Computed values

[DFT-PBEsol] GaN:La (16.7 cat%), layered hexagonal structure with the layers fixed flat, epitaxial constraint: wurtzite-phase (0001), biaxial strain 0%, single quasirandom configuration, Ga40La8N48 (remark: the same calculation in HSE06 missed its lab check): computed Eg (counting any defect levels) = 0.9 eV
[r²SCAN+rVV10//rev-vdW-DF2] the reaction HCOOH* → HCO* + OH* on Mo(110) precovered with 1.7 PhEt per nm², 1.75 nm² cell, PhEt: ethylbenzene (remark: the same calculation in rev-vdW-DF2 missed its lab check on clean surfaces' barriers; the search may have missed a lower arrangement of the layer; the clean surface's cell may differ in width): ΔETS relative to the clean surface (gas-phase reference for both) = 0.11 eV
[DFT-r2SCAN] InGaZnO4 (P2/m), Si incorporated on the Ga sublattice, row-ordered Ga/Zn, charge state +1: Bader effective charge of an individual Ga atom at a distance of 3.5 Å from the defect center = 1.91 e, Bader effective charge of an individual O atom at a distance of 4.0 Å from the defect center = -1.29 e
[HSE06-D3(BJ)//r²SCAN+rVV10 with a CCSD(T) cluster correction] H-Si(110) surface with each top Si atom singly terminated, etch step (*Si)(*SiH)SiF2 + HF(g) + NH3(g) → (*Si)SiF3 + *SiH2 + NH3(g) (HF breaking the Si-Si chain bond, with NH3 as the proton's relay; once the site has reacted with 1 HF), cell area 1.25 nm² (remark: not checked against measurements): ΔE_ads of the co-adsorbed reactant pair (negative if favorable) = -0.81 eV, E(separated products) − E(separated reactants) = -0.95 eV, final-state energy relative to the separated reactants (products still adsorbed) = -1.13 eV, desorption energy of the gas-phase product = 0.18 eV
[DD-RSH-CAM] B-Ta2O5, Cu incorporated on the Ta sublattice (remark: less sure for a partly filled d or f shell; a charge may not be stable; the carriers may be the host's own; this method missed its lab check): (4+/3+) transition level above the valence band = 1.17 eV, (4+/3+) transition level below the conduction band = 4.49 eV
[LDA on r²SCAN+rVV10 geometries] short-circuited Ni/o-ZrO2/Ni heterostructure (polar Pca2_1 phase, all layers (111)-oriented), tFE = 6 cation layers, Ni (fcc) strained to the FE, abrupt interfaces, single domain, P referenced to Fm-3m fluorite (remark: not checked against measurements): E⊥ in the film (normal to the film plane, negative if opposing P) = 0.2 MV/cm
[r²SCAN+rVV10//rev-vdW-DF2] Si2H6 fragmentation from the adsorbed state to give 2 SiH3* on Si-terminated, (210)-oriented TiSi (cell edges b < c < a) (remark: not checked against measurements; an adsorbate has partly split): surface reaction energy ΔE, each adsorbate in its own cell = -0.15 eV
[a collision-limit estimate on CCSD(T)//PBE0-D3(BJ) with Lindemann falloff] gas-phase reaction Al(N(CH3)2)2I → Al(N(CH3)2)(CH3N)I + CH3 (remark: not checked against measurements): log10 of the upper-bound rate coefficient in s⁻¹ (300 °C, 100 Pa N2 buffer gas) = -13.2
[BEEF-vdW on rev-vdW-DF2 geometries] bare monoclinic HfO2(-111) substrate, ordered monolayer of the phosphonic acid C18H39O3P (R-PO(OH)2 → RPO3H* + H*, R = octadecyl, H* on a surface anion), surface density 2.29 molecules per nm², 1 in each cell (remark: not checked against measurements; protons moved, so the layer isn't quite the equation's product): reaction energy per molecule relative to the uncoated surface and gas-phase molecules (negative = favorable) = -4.11 eV
[transition-state theory on optB88-vdW//r²SCAN+rVV10] a-SiO2 slab with 4.1 surface OH per nm², reaction O-H* + SiH3Cl → O-SiH3* + HCl, 1.45 nm² supercell, gas pressure 10 Pa (remark: not checked against measurements; one patch of a glass that a learned potential made; the reference surface relaxed to a lower form; the slab has a lower form): −kB d ln k_des/d(1/T) of the gaseous product at 250 °C = 0.36 eV, log10(k_des/s⁻¹) of the gaseous product at 250 °C = 11.7
[r²SCAN+rVV10] aluminum–cerium co-doped tetragonal HfO2 (P42/nmc), on 12.5% and 6.25% of cation sites respectively, with 3.12% of O sites vacant as compensation, cell and ions relaxed to zero stress, single Hf26Al4Ce2O62 SQS cell (remark: the tetragonal cell is distorted, and is tetragonal only on average): effective CN of Al = 4.4, mean bond distance of Al to its bonded neighbours = 1.824 Å, effective CN of Hf = 6.5, mean bond distance of Hf to its bonded neighbours = 2.126 Å, effective CN of Ce = 7.1, mean bond distance of Ce to its bonded neighbours = 2.292 Å
[r²SCAN + spin-orbit coupling] Td-NbIrTe4 (Pmn21), r2SCAN structure, axes a < b < c (remark: without dispersion, so weakly bound layers or chains may lie too far apart; its Fermi surface is small, so slight doping could change this greatly): vF (Fermi-surface average) = 1.92 ×10⁵ m/s
[DFT-HSE06] beta-Ga2O3, Cr incorporated on the Ga sublattice, Ga site type: 4 × O at mean 1.84 Å, spin polarization 1 μB at q = +2 and 2 μB at q = +1, metastable minimum used for q = +1 (remark: such energies were too low in their lab check): Eem^vert (e⁻ capture, initial q = +2) = 1.93 eV
[DFT-PBEsol] AlN (wurtzite), In content 8.33% and La content 8.33% of cation sites, cell and ions relaxed to zero stress, single Al40In4La4N48 SQS cell (remark: not checked against measurements): lattice parameter a = 3.215 Å, cell length c = 5.145 Å
[DFT-r2SCAN] amorphous In-Ga-Zn oxide (In:Ga:Zn = 2:1:1), O atom (bonded to 3 In and 1 Zn; 3.33 Å from the defect) at interstitial H (charge -1; as a hydroxyl; nearest metals In at 2.6 Å, In at 2.7 Å, Zn at 2.8 Å, Ga at 2.8 Å and Zn at 3.2 Å) (remark: such values missed their lab check; a learned potential made the glass; it may ionize in a larger cell; metals trap two of the electrons, and in HSE06 such forms are almost never as stable as charge +1): C_Q(¹⁷O) = -2.71 MHz, ηQ = 0.38
[CCSD(T)//ωB97X-D3(BJ)] reaction Nb(OH)3(g) + e⁻ → Nb(OH)2⁺(g) + OH(g) + 2e⁻ (remark: not checked against measurements; a ground state's spin is unsure): 0 K thermochemical threshold energy = 11.75 eV
[LDA on r²SCAN+rVV10 geometries] substrate-free ZrO2 film with a thickness of 6 cation layers, cut parallel to the (100) plane of the polar Pca21 crystal, polar axis c, 1×2 cell, bare, doped with 1 Si for Zr per 51 Å² cell, dopants in the second cation layer (remark: not checked against measurements; includes the doped film's leaving its phase): solution energy with α-cristobalite consumed and monoclinic ZrO2 released = 0.025 eV per Si, change in the vacuum level difference across the slab relative to the undoped slab (surface closer to the dopants minus surface farther away) = -0.05 eV
[DFT-r2SCAN] undercoordinated Si atom with two Si neighbours and one O neighbour near the interface of an Al-doped HfO2/SiO2 stack on Si(001), 0.5 Å into the Si from interface 1, the upper (001) face of Si against SiO2, total charge 0, reaction: Si• + H2 → Si-H + H (remark: one path at one site in one model; the end is hardly a minimum; only H's modes are counted; the same calculation in HSE06 missed its lab check): ZPE correction to Ea,fwd with ordinary hydrogen (protium) = -0.119 eV, zero-point energy correction to the forward activation energy, with deuterium = -0.084 eV, change in reverse barrier height due to zero-point energy, H case = -0.023 eV, ZPE(transition state) − ZPE(final state) for deuterium = -0.016 eV, reaction ZPE change, products minus reactants, with ¹H = -0.096 eV, ZPE(final state) − ZPE(initial state), D isotope = -0.068 eV
[rev-vdW-DF2] C2H6 adsorbed on (10-11)-oriented ε-TaN terminated by nitrogen atoms: shortest C–Ta bond length between adsorbate and surface = 2.67 Å, shortest H–Ta bond length between adsorbate and surface = 2.21 Å, longest C-H bond length in the adsorbate = 1.13 Å, length of the C–C bond in the adsorbed state = 1.52 Å
[HSEsol] wurtzite ZnO, complex formed by Al incorporated on the Zn sublattice and a Zn vacancy, most stable configuration of each charge state (remark: not checked against measurements): lowest eigenvalue of the elastic dipole tensor in charge state +1, with the Fermi level at the VBM (positive for lattice expansion) = -0.3 eV, intermediate principal double-force moment of the defect (elastic dipole, positive = expansive), charge +1, Fermi level at the top of the valence band = 1.2 eV, largest principal value of the elastic dipole tensor in charge state +1 with the Fermi level at the VBM (positive for lattice expansion) = 2.0 eV
[HSE06-D3(BJ)//r²SCAN+rVV10] (-111)-oriented β-ZrF4 surface, reaction Zr* + F* + Hhfac(g) → Zr(hfac)* + HF(g) at a top Zr atom (originally bonded to 6 F), 1.80 nm² supercell (remark: not checked against measurements): reaction energy of the ligand's uptake = -0.17 eV
[PBE0-D3(BJ)//ωB97X-D3(BJ)] gas-phase dissociation MoCl3(OiPr) → MoCl3 + OiPr (remark: not checked against measurements): bond dissociation energy D_0 = 3.33 eV
[transition-state theory on optB88-vdW//r²SCAN+rVV10] bare Ru(0001) slab, reaction Ru(tmm)(CO)3 → C7H5O3Ru* + H* (by C-H scission; Ru(tmm)(CO)3 = tricarbonyl(trimethylenemethane)ruthenium) at a full inhibitor layer of butanethiol (bound by BuSH → C4H9S* + ½ H2; 5.7 per nm²), 1.57 nm² supercell, gas pressure 10 Pa (remark: not checked against measurements; from a constrained structure, not a true saddle; the inhibitors move aside, over an unknown barrier; with estimated vibrations): log10 of the rate constant from the adsorbed state in s⁻¹ at 250 °C = -35.0
[DFT-r2SCAN] oxygen vacancy (V_O) close to the interface between amorphous Al2O3 and amorphous InGaZn4O7, 0.2 Å into the amorphous InGaZn4O7 from interface 2, total charge +1, reaction: H in the O vacancy → the vacancy + H on a nearby anion (remark: one path at one site in one model; may include a change elsewhere in the stack; the end differs between HSE06 and r2SCAN; not checked against measurements): energy of the transition state relative to the final state = 1.41 eV, ΔE_rxn = 0.04 eV
[r²SCAN+rVV10] a (110) superlattice of perovskite SrTiO3 and BaTiO3, 1 and 3 cation planes in turn, stress-free, space group Pm (remark: not checked against measurements): average Ba–ligand bond length = 2.820 Å, shortest Ba bond length = 2.755 Å, effective coordination number (ECN) of barium = 11.9, largest barium shift from the ideal position = 0.09 Å, average Sr–ligand bond length = 2.773 Å, shortest Sr bond length = 2.691 Å
[r²SCAN+rVV10] bare W(110) slab, reaction [C2H5O]* + HfCl4 → Cl* + [C2H5O]HfCl3 at a full inhibitor layer of ethanol (bound by EtOH → C2H5O* + ½ H2; 6.7 per nm²), surface cell area 1.48 nm² (remark: an unconfirmed saddle): partial charge of the reacting W atom at the transition state from Bader analysis = 0.22 e, partial charge of the reacting O atom at the transition state from Bader analysis = -1.20 e, partial charge of the reacting Hf atom at the transition state from Bader analysis = 2.41 e, partial charge of the reacting Cl atom at the transition state from Bader analysis = -0.64 e
[RPBE] the fcc Cu(111) / about 10 Å of melt-quenched Ti3SiN4 / fcc Cu(111) junction, the lowest in energy of 3 small samples, listed from the bottom up, close-packed rows parallel, the two leads aligned (remark: the same calculation in r2SCAN missed its lab check; a learned potential made the glass): minimum rigid work of separation over all cuts = 1.33 J/m^2, relaxed W_sep, weakest rigid-cut plane = 0.75 J/m^2, W_sep (rigid), lower Cu to Ti3SiN4 = 2.02 J/m^2, rigid W_sep between the Ti3SiN4 and the upper Cu = 1.33 J/m^2
[RPBE + Boltzmann transport] RuSb (Pnma) (remark: the same calculation in r2SCAN missed its lab check; the mean free path is too short for Boltzmann transport to be reliable): EMFP at 295 K, ∥ a (ρλ product / phonon-limited resistivity) = 1.34 nm, λb at 295 K, electron mean free path from (ρλ)_b/ρph,b = 2.23 nm, electron mean free path in the c direction at 295 K, as the ρλ product over the electron-phonon resistivity = 1.67 nm, a-axis electron mean free path at 295 K (current-weighted average) = 1.66 nm, b-axis electron mean free path at 295 K (current-weighted average) = 2.65 nm, λe along c (current-weighted, T = 295 K) = 1.96 nm
[r²SCAN+rVV10] substrate-free Hf0.5Zr0.5O2 film with a thickness of 5 cation layers, cut parallel to the (111) plane of the polar Pca21 crystal, polar axis c, Hf and Zr in alternate planes, at +3% biaxial strain, with 1 × (OH⁻ added on the positive face and H⁺ added on the negative face) per 48 Å² cell (remark: not checked against measurements): relative energy of the identically strained bulk counterpart (unstrained monoclinic P21/c bulk taken as zero) = 100.4 meV per cation
[HSE06-D3//r²SCAN+rVV10] 1,3-dimethylimidazol-2-ylidene adsorbed on β-Si3N4(0001) with 6.0 NH2 and 6.0 NH per nm², 0.67 intact molecules per nm² (remark: not checked against measurements): energy of adsorption, negative when adsorption is favorable = -0.63 eV
[DFT-PBEsol] Sc2Rh5GaB2 (P4/mbm), relaxed using the r2SCAN functional: (ρ₀λ)_a, constant mean free path = 41.4 ×10⁻¹⁶ Ω m², c-axis ρ₀λ figure of merit in the constant-mean-free-path approximation = 17.7 ×10⁻¹⁶ Ω m², constant-mean-free-path ρλ (harmonic mean over the three principal axes) = 28.7 ×10⁻¹⁶ Ω m²
[RPBE] Al2O3 (R-3c), corundum-type structure, in shear on (01-12) along [01-1-1], other stresses relaxed: true shear stress at a shear strain of 1.4% = 2.30 GPa, true shear stress at a shear strain of 3.5% = 5.75 GPa, true shear stress at a shear strain of 7% = 11.3 GPa, true shear stress at a shear strain of 10.5% = 16.6 GPa, true shear stress at a shear strain of 14% = 21.5 GPa, true shear stress at a shear strain of 17.5% = 26.1 GPa